First-principles data

According to PBEsol, Pb substituting for In in InGa2 in Fd-3m (1 in 8) has a substitution energy of 0.01 eV.
According to r2SCAN, Sb substituting for Pb (site 1 of 2) in KNaPb2Br6 in R3 (1 in 6) has a total spin moment per cell of 1 μ_B and a largest local magnetic moment (spin contribution) of 0.464 μ_B.